| formula | symmetry | system | method | remark | result |
|---|---|---|---|---|---|
| Co5Ni2Al7 | P-1 | neutral Ni vacancy, 28-atom cell | DFT-r2SCAN | doubtful | density of states within about 0.4 eV of the Fermi energy 0.328 states/eV per atom; spin polarization P close to the Fermi level 7.88 %; total spin magnetic moment of the cell 2.088 μB; largest atomic spin magnetic moment 0.974 μB |
| (001)-oriented GdNbO4 surface | No. 88 | 8.3-Å-thick slab | DFT-r2SCAN | - | net magnetization 1.17 μB/atom |
| Y6P5As | C2/m | neutral Ar interstitial, 36-atom cell, from the pure elements | DFT-HSE06 | doubtful: it includes the strain energy of another functional's geometry | defect formation enthalpy ΔH_f 6.70 eV |
| HfTaS2Se2 | No. 10 | - | r2SCAN+rVV10 | - | density of states within about 0.4 eV of the Fermi energy 0.361 states/eV per atom |
| (010)-oriented TaNbGe4 surface | No. 12 | 10.1-Å-thick slab | DFT-HSE06 | doubtful: it includes the strain energy of another functional's geometry | surface energy σ 2.09 J/m² |
| Sn4GeTe5 | I4 | (100) surface, 14.7 Å film | DFT-HSE06 | - | surface energy σ 0.20 J/m² |
| Rb2CrH5 | No. 123 | Cd atom occupying a Cr lattice site (CdCr), 1/4 substitution | DFT-HSE06 | not the ground state | calculated widest band gap in the vicinity of the Fermi level 1.545 eV; calculated E_LUMO − E_HOMO 1.545 eV; total spin magnetic moment of the cell 10 μB; largest atomic spin magnetic moment 2.432 μB |
| Pb2CdI6 | No. 162 | sheet, 1 monolayer | HSE12 | - | electron affinity χ 3.37 eV |
| TiTaRuAl5 | No. 123 | neutral Ta on the Al site (TaAl) (next to 8 Al and 4 Ta), vs. pure elements, 32 atoms/cell | MACE-MPA-0 (machine-learned potential) | - | defect formation enthalpy ΔH_f 0.26 eV |
| TiNb2Ge6 | No. 21 | neutral Nb vacancy (VNb), vs. pure elements, 36 atoms/cell | DFT-r2SCAN | - | defect formation enthalpy ΔH_f 3.26 eV |
| Cs2AgGaCl6 | No. 225 | - | DFT-PBEsol | - | atomic volume 26.1 Å³ per atom |
| (001)-oriented Ca2AgN surface | No. 63 | 4.9-Å-thick slab | vdW-DF-C09 | - | surface energy σ 0.94 J/m² |
| Hf3VO8 | No. 12 | neutral H interstitial (H_i), 36 atoms per supercell | DFT-HSE06 | doubtful | calculated widest band gap in the vicinity of the Fermi level 1.687 eV |
| V6CrOs3Ru2 | No. 71 | - | DFT-r2SCAN | - | atomic volume 13.2 Å³ per atom |
| (100)-oriented ZrCo2P2 surface | No. 139 | 3.7-Å-thick slab | DFT-PBEsol | - | average nearest-neighbor distance 2.261 Å; height difference between the highest and lowest nuclei in the film 2.796 Å; smallest interatomic separation 2.138 Å |
| Ta2Nb5 | R-3m | (0001) surface, 13.3 Å film | DFT-PBEsol | - | surface energy σ 2.92 J/m² |